Calculated properties

r2SCAN+rVV10 run on orthorhombic CoGe (Pnma) (remark: doubtful: a missing or small moment may come from starting with too little spin, or none) finished: density of states within about 0.2 eV of the Fermi level = 0.721 states/eV per atom
r2SCAN+D3(BJ) run on monoclinic Sc2Cu2Si3 (P21/m), neutral Cu-on-Sc antisite (Cu_Sc) (12-fold site), 28 atoms per supercell finished: density of states within about 0.4 eV of the Fermi level = 0.234 states/eV per atom